| Formula | Symmetry | Method | Remark | Result |
|---|---|---|---|---|
| orthorhombic HgBaTeS | #36 | vdW-DF-cx | - | enthalpy of formation -1.1 eV per atom |
| orthorhombic Li2SiO3 | #36 | r2SCAN | - | high-frequency dielectric constant 2.56; frequency of the lowest Γ-point optical mode 210 1/cm; highest Γ-point phonon frequency including LO–TO splitting 1147 1/cm; average frequency ω_avg of the polar lattice vibrations 416 1/cm |
| YNiCu4 | P-6m2 | r2SCAN+rVV10 | - | atomic volume 14 Å^3/atom |
| rhombohedral CuThPO | #166 | r2SCAN | - | net magnetic moment μ 0.0 μ_B/atom |
| orthorhombic PdBa | #63 | isotropic Eliashberg theory in PBEsol | - | superconducting critical temperature Tc from the isotropic Eliashberg equations 0.0 K |
| monoclinic AgOCN | #11 | r2SCAN+D4 | - | theoretical electronic band gap 3.4 eV |
| tetragonal IrTa4Si3 | #140 | a learned potential, which relaxed it where DFT didn't | - | volume of the structure optimised with an ML potential alone 15.17 Å^3/atom; E_form (relaxed and evaluated with an ML potential) -0.568 eV per atom; energy above the hull after geometry optimization with a machine-learning force field alone 150 meV atom⁻¹ |
| tetragonal Al3Si5P2 | #119 | r2SCAN | - | density ρ 2.25 g/cc; E_coh per atom 4.31 eV per atom; density of states at the Fermi level 0.093 per eV per atom |
| rutile (TiO2) | - | r2SCAN with independent particles and G0W0's gap, where absorption reaches 1 per μm | - | photon energy at which the absorption coefficient reaches 1 μm⁻¹ 3.88 eV |
| tetragonal In4MgLi | #123 | r2SCAN | - | theoretical electronic band gap 0.0 eV |
| tetragonal MgSrSi | #129 | r2SCAN | - | density ρ 3.00 g/cc; ΔE vs. competing phases -76 meV atom⁻¹; E_coh per atom 3.20 eV per atom; density of states at the Fermi level 0.03 per eV per atom |
| tetragonal SnBaK2Te4 | #121 | r2SCAN+rVV10 | - | electron effective mass for density of states calculations 0.39 mₑ; effective electron mass mn* in the direction of lowest mass 0.36 mₑ; m*e along the heaviest axis 0.44 mₑ; energy of the next band above the CBM at the same k-point, relative to the CBM 1.64 eV; hole density-of-states effective mass 1.17 mₑ; effective hole mass mh* along the direction of smallest mass 0.66 mₑ |
| KBa(BH4)2 | R-3m | r2SCAN+rVV10, from the optical spectrum | - | ħω_p (Drude) 2.77 eV |
| rhombohedral LiAsTe2 | #166 | HSE06 | - | theoretical min. direct gap 1.63 eV |
| tetragonal SnCaAs | #129 | PBEsol | - | square-wire resistivity ρ (w = 8 nm, T = 300 K) 45.9 μΩ-cm |
| monoclinic CdHgBa4As4 | #8 | r2SCAN, averaged at 300 K | - | average effective mass of holes 0.45 mₑ |
| tetragonal Bi3Pd3Li4 | #119 | r2SCAN | - | net magnetic moment μ 0.0 μ_B/atom |
| MgInCl3 | R3m | r2SCAN | - | theoretical min. direct gap 3.86 eV |
| tetragonal BiSrO2I | #107 | r2SCAN | - | density ρ 6.56 g/cc; ΔE vs. competing phases 54 meV atom⁻¹; E_coh per atom 4.17 eV per atom |
| orthorhombic Cd2SbI | #33 | r2SCAN+rVV10 | - | hole effective mass in the heaviest direction 3.92 mₑ; splitting between the top two valence bands at the VBM 0.16 eV; minimum CB to CB+1 separation ΔE_min around the CBM 0.68 eV; minimum VB1–VB2 splitting over states near the VBM 0.00 eV; abs(Ec↑ − Ec↓) 0.00 eV; magnitude of the exchange splitting of the valence band edge 0.00 eV |
| monoclinic SrGeP2S6 | #4 | r2SCAN, of the electrons alone, at long wavelengths | - | Δn 0.251; refractive index 2.385 |
| RbClF2 | I4/mcm | r2SCAN+rVV10 | - | atomic volume 20 Å^3/atom |
| tetragonal Al2Au2Th | #129 | linear response in PBEsol | - | electron-phonon coupling strength 0.33 |
| hexagonal SbPoCl | #186 | HSE06+D3 | - | enthalpy of formation -0.5 eV per atom |
| monoclinic InLi4NaO4 | #13 | HSE06 | - | theoretical electronic band gap 4.7 eV |
| tetragonal Sn2InCa | #123 | PBE | - | net magnetic moment μ 0.0 μ_B/atom |
| Na2BaZn | P4mm | PBEsol | - | atomic volume 34 Å^3/atom |
| tetragonal Ni2SrAs2 | #139 | r2SCAN | - | fraction of incident solar radiation absorbed by a flat surface 43 %; localised surface plasmon Q factor (−ε1/ε2) for 633 nm light 0.20; spectral reflectance at 633 nm 54 %; daylight transmittance at a film thickness of 10 nm 48 %; reflectance contrast between polarisations at 633 nm 32 points; middle principal plasma frequency normalised by the highest 1 |
| orthorhombic CuCrB | #63 | r2SCAN | - | enthalpy of formation -0.1 eV per atom |
| tetragonal Al2Pt2Ca | #129 | r2SCAN | - | volume-normalized absorption cross-section of a small spherical particle in water, averaged over λ = 700–1350 nm 3.7 μm² per μm³; volume-normalized absorption cross-section of a small spherical particle in water, averaged over λ = 400–700 nm 28.2 μm² per μm³ |
| tetragonal Os2Zr | #139 | time-dependent LDA | - | main EELS peak energy (TDDFT) 23.7 eV |
| monoclinic InBi2S4I | #12 | r2SCAN+rVV10 | without LO-TO splitting | maximum zone-center phonon frequency (no LO-TO splitting) 287 1/cm |